Computed values

zinc-blende ZnSe (space group F-43m), (In$_\text{Zn}$ + H$_\text{i}$) complex, charge state 0 / r2SCAN meta-GGA / mean Bader charge on 3 Se atoms at 5.3 Å from the defect centre -0.80 e
clean C54-TiSi$_{2}$(001), Se atom (in HSe; bonded to H, and to Si and Ti of the surface) of reacted H2Se (split into HSe (on Si and Ti) and H (on Si and Ti)), adsorption density 0.64 nm⁻² / r2SCAN on r2SCAN+rVV10 geometries (remark: the thin slab distorts; the surface is metastable, as it has a lower form; other products may be lower) / initial-state Bader charge of Se (no core hole) -0.46 e / Bader charge of Se with the core hole (hole charge included) -0.30 e / Bader electron gain ΔN of the adsorbate in response to core ionization (overestimates the transferred charge) 0.65